{"compound": "Ta2VFe3", "space_group": "P6_3/mmc, #194", "method": "r²SCAN", "remark": "doubtful", "density of electronic states g(E) within roughly 0.4 eV on either side of the Fermi level [states/eV per atom]": 0.878, "electron spin polarization in an energy window around EF [%]": 5.66, "highest spin moment of any atom [Bohr magnetons]": 1.934}